Computed values

According to rev-vdW-DF2 with HSE06 band edges, an interstitial palladium atom (Pd_i) in B1 lead(II) sulfide (μ_i = μ_i(pure element) for every species) (remark: a lower state may be missing; not checked against measurements) has a formation energy with Fermi level in mid gap of 1.08 eV and a most stable charge with Fermi level in mid gap of 0.00 e. At the HSEsol level, magnesium replacing boron (Mg_B) in cubic boron nitride (ground-state configuration in each charge state) (remark: not checked against measurements) shows a lowest principal value of the elastic dipole (positive if it expands the crystal) (charge +1, Fermi level at the valence band top) of 23.1 eV, a middle principal value of the elastic dipole (positive if it expands the crystal) (charge +1, Fermi level at the valence band top) of 24.0 eV and a highest principal value of the elastic dipole (positive if it expands the crystal) (charge +1, Fermi level at the valence band top) of 28.4 eV. At the DD-r2SCAN level, gallium replacing aluminum neighboring hafnium replacing aluminum (Ga_Al–Hf_Al) in AlN (aluminum nitride) (ground-state configuration in each charge state) (remark: not checked against measurements) shows a lowest principal value of the elastic dipole (positive if it expands the crystal) (charge -1, Fermi level at the valence band top) of 11.9 eV, a middle principal value of the elastic dipole (positive if it expands the crystal) (charge -1, Fermi level at the valence band top) of 27.0 eV and a highest principal value of the elastic dipole (positive if it expands the crystal) (charge -1, Fermi level at the valence band top) of 29.3 eV. According to HSE06 on r2SCAN+rVV10 geometries, La-doped rocksalt Zn0.67Mg0.33O with La on 4.17% of cation sites and charge-compensating cation vacancies on 2.08% (no applied stress, one SQS realization with cell contents Zn29Mg16La2O48) (remark: the same calculation in r2SCAN+rVV10 missed its lab check) has an energy relative to the wurtzite phase of 126.9 meV per formula unit. At the DD-r2SCAN level, an oxygen vacancy neighboring an oxygen vacancy (V_O–V_O) in monoclinic hafnia (on O bonded to 4 Hf at 2.20 Å on average and O bonded to 3 Hf at 2.08 Å on average, magnetization 1 μB per cell at charge +1 and 0 μB per cell at charge 0) (remark: the host also self-traps holes; such values missed their lab check) shows a vertical emission energy if radiative (hole capture at charge 0) of 3.87 eV and a vertical photoionization energy (hole release from charge +1) of 5.45 eV. At the LAK on r2SCAN geometries level, an In atom (bonded to 5 O at 2.06 to 2.20 Å) in amorphous In2O3 (defect-free, quenched sample 6) (remark: such values missed their lab check, which had only other elements; a learned potential made the glass) shows a quadrupole coupling C_Q of ¹¹⁵In of 189 MHz. At the r2SCAN+rVV10 level, the reaction Si-O + HCl → Si-Cl + H-O of one molecule with one Si-O bond in amorphous SiO2 of low density (at one 1.64 Å bond picked for a low product, with the attacked Si bonded to 4 O, and the leaving O to 2 Si at an angle of 134° to the bond, at the transition state) (remark: the glass is a bond-switching model) shows a distance from the attacked Si to the leaving O of 1.88 Å, a distance from the attacked Si to the molecule's Cl of 2.43 Å, a distance from the molecule's Cl to the transferred H of 1.89 Å and a distance from the leaving O to the transferred H of 1.02 Å. According to r2SCAN+rVV10, the reaction Sn-O + HCl → Sn-Cl + H-O of one molecule with one Sn-O bond in amorphous SnO2 (at one 1.97 Å bond picked for a low product, with the attacked Sn bonded to 5 O, and the leaving O to 2 Sn at an angle of 142° to the bond, in the product) (remark: a learned potential made the glass; other bonds change too; the molecule falls apart with no barrier; the attacked bond doesn't fully break) has a Bader charge of the attacked Sn of 2.52 e, a Bader charge of the leaving O of -1.31 e, a Bader charge of the molecule's Cl of -0.59 e and a Bader charge of the transferred H of 0.65 e. According to DD-PBE0 on HSE06 geometries, beryllium replacing gallium neighboring a nitrogen vacancy (Be_Ga–V_N) in GaN (gallium nitride) (charge +1, spin 1/2, about C3v symmetry, nucleus: Ga with 4 N at 1.94 to 1.97 Å, 5.26 Å from the atom with the most spin, mean of 3 alike) (remark: this charge is never the stable one; rough, as it's sensitive to the k-mesh; the isotropic part lacks core polarization) has an isotropic ⁶⁹Ga hyperfine coupling a of 14.9 MHz and an axial ⁶⁹Ga hyperfine coupling b (A∥ = a + 2b) of 0.55 MHz. At the PBE0-D3(BJ)//ωB97X-D3(BJ) level, the gas-phase dissociative electron attachment e⁻ + CoFCl(tmeda) → CoFCl⁻ + tmeda (tmeda: tetramethylethylenediamine) (remark: not checked against measurements) shows a thermochemical threshold energy at 0 K of 0.07 eV. At the DD-PBE0 on HSE06 geometries level, hafnium replacing aluminum neighboring an interstitial hydrogen atom (Hf_Al–H_i) in θ-aluminum oxide [No. 12] (charge +1, spin 1/2, on the Al site with 6 O at a mean 1.93 Å, about Cs symmetry, nucleus: Al with 6 O at 1.82 to 2.02 Å, 4.09 Å from the atom with the most spin, mean of 2 alike) (remark: this charge is never the stable one) shows a quadrupole coupling eQVzz/h of ²⁷Al of -4.63 MHz and a net spin on the atom (in its Voronoi cell) of 0.008 electrons. At the r2SCAN level, an O atom (bonded to 3 In and 1 Zn; 3.13 Å from the defect) at interstitial H (charge +1; as a hydroxyl; nearest metals Ga at 2.3 Å, Zn at 2.5 Å, Ga at 2.7 Å, In at 2.7 Å and Ga at 3.0 Å) in amorphous In-Ga-Zn-O (In:Ga:Zn = 3:2:1) (remark: such values missed their lab check; a learned potential made the glass) shows a quadrupole coupling C_Q of ¹⁷O of 2.27 MHz and a field-gradient asymmetry η of 0.68. At the harmonic transition-state theory on rev-vdW-DF2 level, N2H4(ads) → NH2NH(ads) + H(ads) on Ir(211) at a NH precoverage of 9.1 nm⁻² (1.09 nm² surface supercell) (remark: this method missed its lab check on clean surfaces' barriers; the layer rearranges into a higher form than its reference, and a lower one may exist; any barrier to entering the layer is left out) shows a log10 of the reaction probability per collision from the gas (300 °C, if the layer doesn't block it) of -3.3. According to rev-vdW-DF2, Al(CH3CH(CH2)CH3)3Cl* → Al(CH3CH(CH2)CH3)3* + Cl* on the Al/Ru-terminated RuAl(110) surface (remark: the barrier may be too low, as DFT didn't follow the whole path) has a Al-Cl distance in the transition state (breaking bond) of 2.91 Å, a magnitude of the transition state's imaginary frequency (rigid slab) of 100 cm-1, a net Bader charge on the adsorbate in the transition state of -0.58 e and a zero-point correction to the forward barrier of -0.02 eV. At the r2SCAN level, an O atom (bonded to 4 Zn; 2.63 Å from the defect) at interstitial H (charge -1; as H on metal; nearest metals Zn at 1.7 Å, Zn at 1.9 Å, In at 2.3 Å, Zn at 2.5 Å and Zn at 3.1 Å) in amorphous In-Ga-Zn-O (In:Ga:Zn = 5:1:6) (remark: such values missed their lab check; a learned potential made the glass; usually not the lowest form at this charge; includes a lasting rearrangement of the glass) shows a quadrupole coupling C_Q of ¹⁷O of 1.86 MHz and a field-gradient asymmetry η of 0.41. According to r2SCAN, a Ga atom (bonded to 5 O; 2.61 Å from the defect) at an O vacancy with one H 2.4 Å away (charge -1; as H on metal; the missing O was bonded to 1 In and 2 Ga; the metals nearest to the vacant site are Ga at 1.3 Å, In at 1.9 Å, Ga at 2.2 Å, Ga at 3.6 Å and In at 3.6 Å) in In-Ga-O in the amorphous phase (In:Ga at. ratio 1:1) (remark: such values missed their lab check; a learned potential made the glass; metals trap two of the electrons, and in HSE06 such forms are almost never as stable as charge +1) has a quadrupole coupling C_Q of ⁷¹Ga of -20.3 MHz and a field-gradient asymmetry η of 0.72.